Computed values

1. pristine Mo(110), C atom (bonded to 2 H and 2 C; one of 2 alike) of intact adsorbed 3-hexyne, surface coverage 0.89 nm⁻²: RPBE ΔSCF on r2SCAN+rVV10 geometries (remark: its lab check passed, but had no case like this) binding energy E_b of the carbon 1s level with respect to the Fermi energy after calibration to one experimental line 284.88 eV